BiSbTe₃ [No. 10], tellurium-site oxygen, ordered alloy, site 2n, 1 × Sb + 2 × Bi at ⟨d⟩ = 3.04 Å / HSE06 / O–Sb nearest-neighbour bond length for charge 0 2.01 Å / O off-site displacement, q = 0 1.18 Å